DFT results

When layered hexagonal (held flat) Al0.75Sc0.25N with Y on 16.7% of the cation sites (clamped to the wurtzite phase's (0001) plane at -1% biaxial strain, one quasi-random Al28Sc12Y8N48 cell) is calculated with HSE06 on r²SCAN+rVV10 geometries (remark: not checked against measurements), the relative energy with respect to the wurtzite film is 292.4 meV per formula unit. When GaN with 33.3% cation-site In doping in the layered-hexagonal (h-BN-type) phase, layers held planar (epitaxial constraint: wurtzite-phase (0001), biaxial strain +2%, single quasirandom configuration, Ga₃₂In₁₆N₄₈) is calculated with HSE06 on r²SCAN+rVV10 geometries (remark: not checked against measurements), the relative energy with respect to the wurtzite film is 432.9 meV per formula unit. When GaN with 33.3% cation-site Sc doping in the layered-hexagonal (h-BN-type) phase, layers held planar (epitaxial constraint: wurtzite-phase (0001), biaxial strain +2%, single quasirandom configuration, Ga₃₂Sc₁₆N₄₈) is calculated with HSE06 on r²SCAN+rVV10 geometries (remark: not checked against measurements), the relative energy with respect to the wurtzite film is 228.9 meV per formula unit. We ran DFT-LDA on layered hexagonal (held flat) GaN with B on 8.33% of the cation sites (clamped to the wurtzite phase's (0001) plane at -2% biaxial strain, one quasi-random Ga44B4N48 cell) (remark: not checked against measurements) and found that its relative energy with respect to the wurtzite film is 568.7 meV per formula unit. We ran r²SCAN+rVV10 on Mg-Ta co-doped h-BN-like AlN (25% Mg, 12.5% Ta of cation sites), constrained to be planar (epitaxial constraint: wurtzite-phase (0001), biaxial strain -2%, single quasirandom configuration, Al₃₀Mg₁₂Ta₆N₄₈) (remark: not checked against measurements) and found that its relative energy with respect to the wurtzite film is 373.3 meV per formula unit. We ran r²SCAN on Al₀.₇₅Sc₀.₂₅N with 16.7% cation-site Ga doping in the layered-hexagonal (h-BN-type) phase, layers held planar (epitaxial constraint: wurtzite-phase (0001), biaxial strain 0%, single quasirandom configuration, Al₂₈Sc₁₂Ga₈N₄₈) (remark: not checked against measurements) and found that its relative energy with respect to the wurtzite film is 339.0 meV per formula unit. When AlN with 16.7% cation-site Gd doping in the layered-hexagonal (h-BN-type) phase, layers held planar (epitaxial constraint: wurtzite-phase (0001), biaxial strain +1%, single quasirandom configuration, Al₄₀Gd₈N₄₈) is calculated with HSE06 on r²SCAN+rVV10 geometries (remark: not checked against measurements), the relative energy with respect to the wurtzite film is 365.3 meV per formula unit. When layered hexagonal (held flat) GaN with Y on 8.33% of the cation sites (clamped to the wurtzite phase's (0001) plane at +1% biaxial strain, one quasi-random Ga44Y4N48 cell) is calculated with r²SCAN+rVV10 (remark: not checked against measurements), the relative energy with respect to the wurtzite film is 461.2 meV per formula unit. We ran RPA@r²SCAN on r²SCAN+rVV10 geometries on planar layered-hexagonal GaN, constrained flat (in-plane cell vectors of the wurtzite phase's (0001) plane scaled by 0% biaxial strain) (remark: not checked against measurements) and found that its relative energy with respect to the wurtzite film is 597.7 meV per formula unit. We ran DFT-LDA on Mg-Ta co-doped h-BN-like AlN (16.7% Mg, 8.33% Ta of cation sites), constrained to be planar (epitaxial constraint: wurtzite-phase (0001), biaxial strain +1%, single quasirandom configuration, Al₃₆Mg₈Ta₄N₄₈) (remark: not checked against measurements) and found that its relative energy with respect to the wurtzite film is 211.1 meV per formula unit. We ran DFT-LDA on GaN with 8.33% cation-site Sc doping in the layered-hexagonal (h-BN-type) phase, layers held planar (epitaxial constraint: wurtzite-phase (0001), biaxial strain +2%, single quasirandom configuration, Ga₄₄Sc₄N₄₈) (remark: not checked against measurements) and found that its relative energy with respect to the wurtzite film is 408.8 meV per formula unit. We ran HSE06 on r²SCAN+rVV10 geometries on AlN with 8.33% cation-site Gd doping in the layered-hexagonal (h-BN-type) phase, layers held planar (epitaxial constraint: wurtzite-phase (0001), biaxial strain +3%, single quasirandom configuration, Al₄₄Gd₄N₄₈) (remark: not checked against measurements) and found that its relative energy with respect to the wurtzite film is 225.2 meV per formula unit. We ran r²SCAN+rVV10 on Al₀.₇₅Sc₀.₂₅N with 8.33% cation-site Y doping in the layered-hexagonal (h-BN-type) phase, layers held planar (epitaxial constraint: wurtzite-phase (0001), biaxial strain -1%, single quasirandom configuration, Al₃₂Sc₁₂Y₄N₄₈) (remark: not checked against measurements) and found that its relative energy with respect to the wurtzite film is 343.3 meV per formula unit. We ran r²SCAN on AlN with 33.3% cation-site Lu doping in the layered-hexagonal (h-BN-type) phase, layers held planar (epitaxial constraint: wurtzite-phase (0001), biaxial strain -2%, single quasirandom configuration, Al₃₂Lu₁₆N₄₈) (remark: not checked against measurements) and found that its relative energy with respect to the wurtzite film is 458.8 meV per formula unit. We ran HSE06 on r²SCAN+rVV10 geometries on GaN with 4.17% cation-site B doping in the layered-hexagonal (h-BN-type) phase, layers held planar (epitaxial constraint: wurtzite-phase (0001), biaxial strain -2%, single quasirandom configuration, Ga₄₆B₂N₄₈) (remark: not checked against measurements) and found that its relative energy with respect to the wurtzite film is 611.5 meV per formula unit. We ran DFT-LDA on Al₀.₇₅Sc₀.₂₅N with 8.33% cation-site B doping in the layered-hexagonal (h-BN-type) phase, layers held planar (epitaxial constraint: wurtzite-phase (0001), biaxial strain -2%, single quasirandom configuration, Al₃₂Sc₁₂B₄N₄₈) (remark: not checked against measurements) and found that its relative energy with respect to the wurtzite film is 262.5 meV per formula unit.